Computed values

[DD-RSH-CAM] magnesium aluminate spinel, cobalt-on-magnesium substitution: nearest-neighbour distance d_NN of Co (neighbour: O), charge -1 = 1.98 angstrom, off-center distance of the Co dopant, charge state -1 = 0.10 angstrom
[HSE06 hybrid DFT] cassiterite (tin dioxide), cobalt-on-tin substitution: nearest-neighbour distance d_NN of Co (neighbour: O), charge +3 = 1.76 angstrom, off-center distance of the Co dopant, charge state +3 = 0.27 angstrom, nearest-neighbour distance d_NN of Co (neighbour: O), charge 0 = 1.92 angstrom, off-center distance of the Co dopant, charge state 0 = 0.00 angstrom, nearest-neighbour distance d_NN of Co (neighbour: O), charge -1 = 2.01 angstrom, off-center distance of the Co dopant, charge state -1 = 0.00 angstrom